Calculated properties

formula & space group & method & volume [Å³ per atom] \\
\hline
HfSeTe & P3m1 & LDA & 26 \\